DFT results

Formula & Symmetry & System & Functional & Result \\
\hline
trigonal Mg$_3$Nb$_6$O$_{11}$(01$\bar{1}$1) surface & #164 & half a layer of Mg termination above Nb and, on the other side, half a layer of Mg termination above Nb$_4$O$_5$ & r2SCAN & mean surface energy 1.74 J/m²; mean tensile surface stress averaged over directions 1.2 N/m \\
tetragonal strontium yttrium tantalate(110) surface & #87 & O termination above YTaO$_2$ and, on the other side, O termination above 2 Sr & r2SCAN & mean surface energy 1.13 J/m²; filled surface states above valence top 0.60 eV; empty surface states below conduction bottom 0.39 eV; mean tensile surface stress averaged over directions 1.0 N/m \\
monoclinic Ba$_8$NiPdAu$_2$(010) surface & #10 & Ba$_2$Pd termination above Ba$_2$Au and, on the other side, Ba$_2$Au termination above Ba$_2$Ni & r2SCAN & mean surface energy 0.48 J/m²; mean tensile surface stress averaged over directions 0.2 N/m \\
tetragonal FeCo$_3$Ga$_4$(100) surface & #123 & FeCo$_3$ termination above 4 Ga and, on the other side, 4 Ga termination above FeCo$_3$ & r2SCAN & mean surface energy 2.19 J/m²; mean tensile surface stress averaged over directions 2.1 N/m \\
YIr6Ge3Si & P-6m2 & (20-21) surface, ending in IrSi over 3 Ir and, on the other side, ending in Ge over 2 Ge & r2SCAN & mean surface energy 1.82 J/m²; mean tensile surface stress averaged over directions 2.7 N/m \\
BaMgCoF6 & C2/c & (111) surface, ending in F over F and Co and, on the other side, ending in F over F and Mg & r2SCAN+U & mean surface energy 0.67 J/m²; empty surface states below conduction bottom 0.66 eV; mean tensile surface stress averaged over directions 0.4 N/m \\
cubic ZrCu$_5$(110) surface & #216 & 2 Cu termination above ZrCu$_3$ and, on the other side, ZrCu$_3$ termination above 2 Cu & r2SCAN & mean surface energy 1.88 J/m²; mean tensile surface stress averaged over directions 1.9 N/m \\
hexagonal WCo$_7$(10$\bar{1}$1) surface & #187 & 2 Co termination above 2 Co and WCo and, on the other side, 2 Co termination above WCo & r2SCAN & mean surface energy 2.82 J/m²; mean tensile surface stress averaged over directions 2.1 N/m \\
hexagonal BaHgSn(10$\bar{1}$1) surface & #194 & Ba termination above Hg and, on the other side, Hg termination above Sn & r2SCAN & mean surface energy 0.66 J/m²; mean tensile surface stress averaged over directions 0.8 N/m \\
Ca2FeReO6 & P21/c & (001) surface, ending in Ca2O2 over 2 O and, on the other side, ending in 2 O over FeRe & r2SCAN & mean surface energy 1.30 J/m²; mean tensile surface stress averaged over directions 0.7 N/m \\
C14 TaCo$_2$(10$\bar{1}$1) surface & - & 2 Co termination above Co and, on the other side, Ta termination above TaCo & r2SCAN & mean surface energy 2.92 J/m²; mean tensile surface stress averaged over directions 2.0 N/m \\
monoclinic Bi$_2$IrO$_6$(100) surface & #7 & half a layer of O termination above Bi and, on the other side, half a layer of O termination above O and Ir & r2SCAN & mean surface energy 1.04 J/m²; mean tensile surface stress averaged over directions -0.3 N/m \\
hexagonal Hf$_2$Ta$_2$Al$_3$(10$\bar{1}$1) surface & #191 & 2 Al termination above Ta and, on the other side, Ta termination above Hf & r2SCAN & mean surface energy 2.44 J/m²; mean tensile surface stress averaged over directions 2.4 N/m \\
orthorhombic CuHg$_2$InS$_4$(100) surface & #31 & CuInS$_2$ termination above S and, on the other side, S termination above 2 Hg & r2SCAN & mean surface energy 0.34 J/m²; mean tensile surface stress averaged over directions 0.0 N/m \\
tetragonal calcium disilicide(001) surface & - & Ca termination above Si and, on the other side, Si termination above Si & r2SCAN & mean surface energy 1.10 J/m²; mean tensile surface stress averaged over directions 2.5 N/m \\
orthorhombic LaPd$_4$Sb(010) surface & #65 & LaSb termination above Pd and, on the other side, Pd termination above 2 Pd & r2SCAN & mean surface energy 1.10 J/m²; mean tensile surface stress averaged over directions 1.1 N/m \\
Ag3SnSe2S2 & C2 & (20-1) surface, ending in Ag over S and, on the other side, ending in S over Ag & r2SCAN+rVV10 & mean surface energy 0.47 J/m²; mean tensile surface stress averaged over directions -0.1 N/m \\
tetragonal HfRh$_4$Zn$_2$Ga(101) surface & #123 & 2 Zn termination above Rh and, on the other side, Rh termination above Rh and HfGa & r2SCAN & mean surface energy 2.36 J/m²; mean tensile surface stress averaged over directions 1.7 N/m \\
monoclinic Ag$_2$Ga$_2$TeS$_3$(001) surface & #5 & Ag termination above Te and, on the other side, S termination above Ga & r2SCAN & mean surface energy 0.35 J/m²; mean tensile surface stress averaged over directions 0.2 N/m \\
Ba2Cd(HPO4)2(H2PO4)2 & P21/c & (001) surface, ending in O over O, Ba (out of BaO) and O and, on the other side, ending in O (out of BaO) over 2 H & r2SCAN & mean surface energy 0.66 J/m²; filled surface states above valence top 0.27 eV; empty surface states below conduction bottom 0.80 eV; mean tensile surface stress averaged over directions 0.8 N/m \\
hexagonal DyMgIn(0001) surface & #189 & Mg$_3$In$_2$ termination above Dy$_3$In and, on the other side, Dy$_3$In termination above Mg$_3$In$_2$ & r2SCAN & mean surface energy 1.31 J/m²; mean tensile surface stress averaged over directions 0.5 N/m \\
cubic YCu$_4$In(100) surface & #216 & Y termination above 2 Cu and, on the other side, 2 Cu termination above In & r2SCAN & mean surface energy 1.62 J/m²; mean tensile surface stress averaged over directions 2.4 N/m \\
rhombohedral BaSrTeSe(10$\bar{1}$1) surface & #160 & half a layer of Ba termination above Se and, on the other side, half a layer of Ba termination above Te & r2SCAN+rVV10 & mean surface energy 0.71 J/m²; mean tensile surface stress averaged over directions 0.1 N/m \\
Mg2MnTe3 & Cc & (010) surface, ending in Mg2Te2 over MgMnTe2 and, on the other side, ending in MgMnTe2 over MgMnTe2 & r2SCAN+rVV10 & mean surface energy 0.48 J/m²; mean tensile surface stress averaged over directions 0.2 N/m \\